Q: What does r2SCAN+rVV10+SOC give for a neutral H interstitial in WN (space group Pm-3m) (48-atom cell)?
A: The density of states within about 0.4 eV of the Fermi level is 0.274 states/eV per atom.

Task: estimate the GGA-PBEsol result for the InTi₄SbN₂(11-20) surface (space group P-6m2) (6.3 Å film).
Answer: work function 3.73 eV

Task: estimate the HSE result for the (110) surface of TaNb9 (space group P4/mmm) (9.2 Å film).
Answer: work function 4.76 eV

Task: estimate the r²SCAN result for a neutral K vacancy (site 2 of 2) in K4RuN6O12 (space group R-3) (46-atom cell).
Answer: net spin moment of the cell 1 μB

Q: What does rev-vdW-DF2 give for W2Mo2Si6GeC9 (space group Pm) (close pair)?
A: The density of states within about 0.4 eV of the Fermi level is 0.371 states/eV per atom.

Task: estimate the DFT-LDA result for a sheet of CrTiCl₆.
Answer: computed band gap 0.00 eV

Task: estimate the vdW-DF3-opt2 result for TiZrTe₄ (space group C2/m).
Answer: computed band gap 0.00 eV

Task: estimate the PBEsol+D3(BJ) result for a sheet of In₂TeSe (space group P-3m1) (2 layers).
Answer: ionization potential 5.52 eV